Al₅Ag (P3m1, #156), neutral vacant Al site (site 2 of 10), Al-rich case, periodic cell with 48 atoms
functional: DFT-LDA
remark: doubtful: it includes the strain energy of another functional's geometry
formation energy: 0.54 eV

Al₄In₄P₅Sb₃ (Pm, #6), neutral Sb on the P site (site 5 of 5), 64-atom supercell, referenced to the pure elements
functional: mBEEF
remark: doubtful: it includes the strain energy of another functional's geometry
formation energy: 0.68 eV

Ru2CoNiAl4 (P4/mmm), neutral Ru vacancy (site 2 of 2), 32-atom cell, from the pure elements
functional: OFR2
remark: doubtful: it includes the strain energy of another functional's geometry
formation energy: 1.43 eV

NiPt₂Co₂Fe₁₁ (Pmm2, #25), neutral vacant Co site (site 1 of 2), 32-atom supercell, referenced to the pure elements
functional: DFT (r2SCAN)
formation energy: 1.60 eV

Ni2P2O7 (C2/m), neutral O vacancy (site 2 of 3), 33-atom cell, from the pure elements
functional: DFT (PBEsol)
remark: not the ground state
formation energy: 4.11 eV

Ni₄PdFe₃ (Pmma, #51), neutral vacant Fe site (site 2 of 3), 32-atom supercell, referenced to the pure elements
functional: DFT (PBEsol)
formation energy: 1.89 eV

PdBa₂Se (R3̄m, #166), neutral Pd on the Se site, 28-atom supercell, referenced to the pure elements
functional: DFT (r2SCAN)
formation energy: 3.83 eV

Cu₂PdLa₅ (Fmmm, #69), neutral La on the Cu site, 32-atom supercell, referenced to the pure elements
functional: PET-MAD-S 1.6 (machine-learned potential)
remark: doubtful: it relaxed to a cell whose proportions differ from the given one's by over 8%
formation energy: 0.81 eV

Zn₂SeTe (Pmm2, #25), neutral vacant Se site (site 2 of 2), 24-atom supercell, referenced to the pure elements
functional: hybrid DFT (HSE06)
remark: doubtful: it includes the strain energy of another functional's geometry
formation energy: 3.66 eV

Ti₃Hf₅C₈ (P1, #1), neutral vacant C site (site 7 of 8), 48-atom supercell, referenced to the pure elements
functional: DFT (r2SCAN)
formation energy: 0.98 eV

ZrRhCuSi2 (I-4m2), neutral Zr-on-Rh antisite, 25-atom cell, from the pure elements
functional: DFT (PBEsol)
formation energy: 2.29 eV

Hf2PtAl2 (P4/mbm), neutral Hf-on-Pt antisite, 40-atom cell, from the pure elements
functional: PET-MAD-S 1.6 (machine-learned potential)
formation energy: 3.87 eV

Ru₂TaMg (Fm3̄m, #225), neutral Mg on the Ta site, 32-atom supercell, referenced to the pure elements
functional: SevenNet-0 (machine-learned potential)
formation energy: 0.84 eV

Al₃AuPt₂Zr₃ (P31m, #157), neutral Au on the Al site, 54-atom supercell, referenced to the pure elements
functional: DFT (PBEsol)
formation energy: 0.34 eV

Ti4TaAl5 (P2/m), neutral Ti-on-Al antisite (site 1 of 3), 30-atom cell, from the pure elements
functional: hybrid DFT (HSE06)
remark: doubtful: it includes the strain energy of another functional's geometry
formation energy: 1.13 eV

Sn₂Si₉C (P3m1, #156), neutral vacant Si site (site 1 of 9), 36-atom supercell, referenced to the pure elements
functional: DFT (r2SCAN)
remark: doubtful: a label or description may not fit the structure that was computed
formation energy: 1.11 eV

ZrWMo2S8 (P3m1), neutral Mo vacancy (site 1 of 2), 36-atom cell, from the pure elements
functional: r2SCAN+SOC
remark: doubtful: it includes the strain energy of another functional's geometry
formation energy: 6.04 eV

TaMo4CN4 (P3m1), neutral N vacancy (site 3 of 4), 40-atom cell, from the pure elements
functional: hybrid DFT (HSE06)
remark: doubtful: it includes the strain energy of another functional's geometry
formation energy: 0.65 eV

Al₃Mn₂Si₂ (Cm, #8), neutral Si self-interstitial, 35-atom supercell, referenced to the pure elements
functional: DFT (PBEsol)
remark: doubtful: a label or description may not fit the structure that was computed
formation energy: 0.05 eV

AlGa₄InSb₆ (Pm, #6), neutral vacant Ga site (site 3 of 4), 24-atom supercell, referenced to the pure elements
functional: DFT (PBEsol)
remark: doubtful
formation energy: 1.96 eV

In3PAsSb (P-4m2), neutral In vacancy (next to 2 As and 2 P), 24-atom cell, from the pure elements
functional: DFT (PBEsol)
remark: doubtful
formation energy: 3.56 eV

magnesium indium selenide (P4̄2m, #111), neutral vacant Mg site, 28-atom supercell, referenced to the pure elements
functional: DFT (PBEsol)
formation energy: 3.96 eV

Pd₂Te₃ (R3̄, #148), neutral N interstitial defect, Pd-rich case, periodic cell with 40 atoms
functional: DFT (PBEsol)
remark: doubtful
formation energy: 2.58 eV

Al₅Ga₃P₆As₂ (Pm, #6), neutral vacant Al site (site 2 of 5), 32-atom supercell, referenced to the pure elements
functional: PET-OMat-S+D3(BJ) (machine-learned potential)
formation energy: 4.99 eV

lutetium(III) fluoride (Pm3̄m, #221), neutral vacant Lu site, Lu-rich case, periodic cell with 32 atoms
functional: r2SCAN+D3(BJ)
remark: doubtful: it includes the strain energy of another functional's geometry
formation energy: 20.80 eV

Al₅BN₃As₃ (P3m1, #156), neutral vacant Al site (site 5 of 5), 48-atom supercell, referenced to the pure elements
functional: DFT (r2SCAN)
formation energy: 0.05 eV

CaCs₄F₅ (I4/m, #87), neutral vacant F site (next to 2 Ca), 30-atom supercell, referenced to the pure elements
functional: r2SCAN+SOC
remark: doubtful: it includes the strain energy of another functional's geometry
formation energy: 7.13 eV

ScAu4Zn2Al (R-3m), neutral Sc vacancy, 32-atom cell, from the pure elements
functional: DFT (PBEsol)
formation energy: 2.56 eV

TaW3S3Se5 (Cm), neutral Ta-on-W antisite (next to 1 S and 5 Se), 24-atom cell, from the pure elements
functional: PET-OMat-S (machine-learned potential)
remark: doubtful: it includes the strain energy of another functional's geometry
formation energy: -0.77 eV

TaWS2Se2, neutral S vacancy (next to 2 Ta and 1 W) in a sheet, 36-atom cell, from the pure elements
functional: r2SCAN+SOC
remark: doubtful: it includes the strain energy of another functional's geometry
formation energy: 3.08 eV

Sc3Rh2PdGa3 (P31m), neutral Sc-on-Ga antisite, 27-atom cell, from the pure elements
functional: DFT (r2SCAN)
formation energy: 0.31 eV

Sr2BiNbO6 (R3), neutral O interstitial, 30-atom cell, from the pure elements
functional: TPSS
formation energy: 0.42 eV